Crystal; Space group; System; Functional; Result
CoNi2; Immm; (001) surface, 7.3 Å film; HISS; calculated band gap 0.0 eV
B2 MoW; Pm-3m; -; HSE; "density of states within about 0.4 eV of the Fermi level 0.362 states/eV per atom; shear modulus (Hill average) 158.7 GPa; Young's modulus (Hill average) 406.9 GPa; energy of mixing from Mo and W in the Im-3m structure -18.36 meV/atom; Poisson's ratio (Hill average) 0.282; longitudinal speed of sound in a polycrystal 5.925 km/s"
TiPdIn; -; (10-10) film, about 8 Å thick, with Mg for the outermost In; optB88-vdW; density of states within about 0.2 eV of the Fermi level 0.953 states/eV per atom
BaZnTiSe4; -; (100)-oriented film, ≈12-Å-thick layer, indices in the ordered crystal's lattice basis; HISS; ionization potential 6.7 eV